Crystal; System; Functional; Remark; Result
product complex of the gas-phase ligand exchange Nb((CH3)3CN)(N(CH3)2)3 + AlH3 → NbH((CH3)3CN)(N(CH3)2)2 + AlH2(N(CH3)2); singlet; ωB97X-D3(BJ); -; "Al-N bond distance (bond that forms during the reaction) 1.92 Å; Mayer bond order of the Al–N bond formed in the reaction 0.67"
the gas-phase protolysis AlCl3 + HN(CH3)2 → Al(N(CH3)2)Cl2 + HCl; -; ωB97X-D3(BJ); -; "length of the new aluminum–nitrogen bond in the first reaction product 1.75 Å; Mayer bond index for the Al-N bond formed in the first product 1.25; first product's Hirshfeld charge on aluminum 0.55 e; H-Cl distance (new bond, second product) 1.28 Å; second-product Mayer bond order for the newly created H–Cl bond 0.99"
gas-phase protolysis Al(CH3CH(CH3)O)(CH3)2 + N2H4 → Al(NH2NH)(CH3)2 + CH3CH(CH3)OH; -; ωB97X-D3(BJ); -; "length of the new aluminum–nitrogen bond in the first reaction product 1.84 Å; Mayer bond index for the Al-N bond formed in the first product 1.37; first product's Hirshfeld charge on aluminum 0.52 e; H-O distance (new bond, second product) 0.96 Å; second-product Mayer bond order for the newly created H–O bond 0.98"
transition state in the aqueous cleavage of the Al-N bond of [Al(OH)3-NH2]⁻ (a cluster model of AlN in an alkali) by water; "3 further explicit waters, in pure water, hydrolysis; at this point: Al-N breaks"; B3LYP-D4/C-PCM; -; "length of the Al–N bond to the leaving group 2.785 Å; unsigned wavenumber of the imaginary mode 95 1/cm"
reactant complex of the gas-phase ligand exchange Ru(Me-amd)2(CO)2 + AlH3 → RuH(Me-amd)(CO)2 + AlH2(Me-amd); "singlet; Me-amd: N,N'-dimethylacetamidinate"; ωB97X-D3(BJ); -; "Al-N bond distance (bond that forms during the reaction) 2.02 Å; Mayer bond order of the Al–N bond formed in the reaction 0.50"
gaseous Al(NCO)3⁻; doublet, anion of: tris(isocyanato)aluminium; ωB97X-D3(BJ); -; "distance from the aluminum centre to a ligand nitrogen atom 1.846 Å; bond angle ∠(N–Al–N) 107 deg"
the gas-phase ligand exchange Ru(Me-amd)2(CO)2 + AlH3 → RuH(Me-amd)(CO)2 + AlH2(Me-amd); Me-amd: N,N'-dimethylacetamidinate; ωB97X-D3(BJ); -; "Al-N distance (new bond, second product) 1.93 Å; second-product Mayer bond order for the newly created Al–N bond 1.31; partial atomic charge of aluminum in the second product (Hirshfeld method) 0.39 e"
reactant complex of the gas-phase ligand exchange SiH3N(CH3)2 + Al(CH3)3 → SiH3CH3 + Al(N(CH3)2)(CH3)2; singlet; ωB97X-D3(BJ); -; "Al-N bond distance (bond that forms during the reaction) 2.08 Å; Mayer bond order of the Al–N bond formed in the reaction 0.41"
gaseous Al(NMe2)(OH)2; -; PBE0-D3(BJ); -; "Al-N bond length (central atom to ligand) 1.763 Å; Al-O bond length (central atom to ligand) 1.693 Å; IAO net atomic charge on the central aluminum atom 1.42 e; QTAIM atomic charge q(Al) at the central atom 2.49 e"
transition state in the aqueous cleavage of the Al-N bond of Al(OH)2(H2O)-NHAl(OH)2(H2O) (a cluster model of AlN) by HBr; "3 further explicit waters, etchant at 1 mol/L, its parts already together, direct path with no adduct; at this point: Al-Br forms and Al-N breaks"; B3LYP-D4/C-PCM; -; "length of the Al–N bond to the leaving group 2.944 Å; unsigned wavenumber of the imaginary mode 106 1/cm; d(Al–Br) of the forming bond 2.421 Å; angle between the forming bond and the leaving-group bond 179 deg"
transition state in the aqueous cleavage of the Al-N bond of Al(OH)2(H2O)-NHAl(OH)2(H2O) (a cluster model of AlN) by acid hydrolysis with H3O⁺; "3 further explicit waters, etchant at 1 mol/L, hydrolysis; at this point: Al-N breaks"; B3LYP-D4/C-PCM; -; "length of the Al–N bond to the leaving group 3.067 Å; unsigned wavenumber of the imaginary mode 110 1/cm"
the first transition state in the aqueous cleavage of the Al-N bond of Al(OH)2(H2O)-NHAl(OH)2(H2O) (a cluster model of AlN) by HF with H3O⁺; "3 further explicit waters, etchant at 1 mol/L, its parts already together, a path on which the metal first binds the new group; at this point: Al-F forms and H transfer"; B3LYP-D4/C-PCM; -; "length of the Al–N bond to the leaving group 1.907 Å; unsigned wavenumber of the imaginary mode 139 1/cm; d(Al–F) of the forming bond 2.469 Å; angle between the forming bond and the leaving-group bond 78 deg"
first TS of the aqueous Al(OH)2(H2O)-NHAl(OH)2(H2O) + H3PO4 reaction (Al-N bond breaking, cluster model of AlN); "3 further explicit waters, etchant at 1 mol/L, a path on which the metal first binds the new group; at this point: Al-O forms"; B3LYP-D4/C-PCM; -; "length of the Al–N bond to the leaving group 1.909 Å; unsigned wavenumber of the imaginary mode 86 1/cm; d(Al–O) of the forming bond 2.667 Å; angle between the forming bond and the leaving-group bond 75 deg"
intermediate in the aqueous cleavage of the Al-N bond of [Al(OH)3-NH2]⁻ (a cluster model of AlN in an alkali) by HCl; "3 further explicit waters, etchant at 1 mol/L, its parts already together, a path on which the metal first binds the new group; at this point: with the bond whole and a new group other than water on the metal"; B3LYP-D4/C-PCM; -; "length of the Al–N bond to the leaving group 2.035 Å; length of the new Al-Cl bond 2.490 Å; angle between the newly formed bond and the leaving-group bond 180 deg"
gaseous Al(NiPr2)3; -; PBE0-D3(BJ); -; "Al-N bond length (central atom to ligand) 1.804 Å; IAO net atomic charge on the central aluminum atom 1.10 e; QTAIM atomic charge q(Al) at the central atom 2.44 e"
the gas-phase protolysis Al(N(CH3)2)3 + HCl → Al(N(CH3)2)2Cl + HN(CH3)2; -; ωB97X-D3(BJ); -; "bond length r(Al–N) (reactant 1, reacting bond) 1.78 Å; Al–N Mayer bond order in the first reactant (reacting bond) 1.11; atomic charge of Al in the first reactant from Hirshfeld population analysis 0.58 e; H–Cl bond length (reacting bond, second reactant) 1.28 Å; Mayer bond order of the reacting H-Cl bond in the second reactant 0.99"
product complex of the gas-phase ligand exchange Sc(N(CH3)2)3 + AlH3 → ScH(N(CH3)2)2 + AlH2(N(CH3)2); singlet; ωB97X-D3(BJ); -; "Al-N bond distance (bond that forms during the reaction) 1.94 Å; Mayer bond order of the Al–N bond formed in the reaction 0.64"
reactant complex of the gas-phase ligand exchange SiH3N(CH3)2 + AlH(CH3)2 → SiH4 + Al(N(CH3)2)(CH3)2; singlet; ωB97X-D3(BJ); -; "Al-N bond distance (bond that forms during the reaction) 2.06 Å; Mayer bond order of the Al–N bond formed in the reaction 0.44"
gaseous Al(NEtMe)3; -; PBE0-D3(BJ); -; "Al-N bond length (central atom to ligand) 1.780 Å; IAO net atomic charge on the central aluminum atom 1.17 e; QTAIM atomic charge q(Al) at the central atom 2.43 e"
transition state of the gas-phase ligand exchange Ti(N(CH3)2)4 + Al(CH3)3 → Ti(N(CH3)2)3(CH3) + Al(N(CH3)2)(CH3)2; singlet path; ωB97X-D3(BJ); -; "bond-forming Al···N distance 1.82 Å; Mayer bond order of the developing aluminum–nitrogen bond 0.95"
the transition state of the gas-phase ligand exchange SiH3N(CH3)2 + Al(C2H5)3 → SiH3CH2CH3 + Al(N(CH3)2)(C2H5)2; singlet path; ωB97X-D3(BJ); -; "bond-forming Al···N distance 1.90 Å; Mayer bond order of the developing aluminum–nitrogen bond 0.66"
gaseous Al(NEt2)2⁻; singlet, anion of: bis(diethylamido)aluminium; ωB97X-D3(BJ); -; "distance from the aluminum centre to a ligand nitrogen atom 1.893 Å; bond angle ∠(N–Al–N) 101 deg"
TS2 (aqueous Al–N cleavage by HF2⁻, Al(OH)2(H2O)-NHAl(OH)2(H2O) cluster model of AlN); "3 further explicit waters, etchant at 1 mol/L, a path on which the metal first binds the new group; at this point: Al-F forms"; B3LYP-D4/C-PCM; -; "length of the Al–N bond to the leaving group 1.893 Å; unsigned wavenumber of the imaginary mode 88 1/cm; d(Al–F) of the forming bond 2.820 Å; angle between the forming bond and the leaving-group bond 75 deg"
transition state in the aqueous cleavage of the Al-N bond of [Al(OH)3-NH2]⁻ (a cluster model of AlN in an alkali) by OH⁻; "3 further explicit waters, etchant at 1 mol/L, hydrolysis; at this point: Al-N breaks"; B3LYP-D4/C-PCM; continuum solvation is poor at so high a charge; "length of the Al–N bond to the leaving group 2.693 Å; unsigned wavenumber of the imaginary mode 116 1/cm"